uncovered (0001) face of cobalt, surface Co atom (bonded to 9 Co, and to N of the adsorbate; 0.2 Å above the adsorbate-free surface's top heavy atom) beside intact adsorbed N2, coverage 1.19 per nm² by PBEsol ΔSCF on r2SCAN+rVV10 geometries (remark: its calibration, in a metal, may not carry over; about the mean of a spin-split line) => Co 2p3/2 core-level binding energy (CLBE, Fermi-level reference, aligned to one measured peak) 778.37 eV